1. Si4GeSn3 (R3m), +1% biaxial strain in the (0001) plane: GGA-PBEsol density of states N(E) averaged over approximately EF ± 0.2 eV 0.180 states/eV per atom, E_strained − E_unstrained 1.849 meV atom⁻¹, mean biaxial stress (tension positive) 1.187 GPa
2. VSi2 (Fddd), -0.5% (100) biaxial strain: r²SCAN longest V–X distance (X = first-shell neighbor) 2.686 Å, out-of-plane strain ε⊥ for the (100) orientation 0.172 %
3. Sr2Mo4SiGe3C2 (I4mm): BEEF-vdW formation energy from the elements -0.25 eV atom⁻¹
4. BeCN2 (I-4m2), at 5 GPa: GGA-PBEsol lowest zone-center optical phonon frequency (negative if imaginary) 356.2 cm⁻¹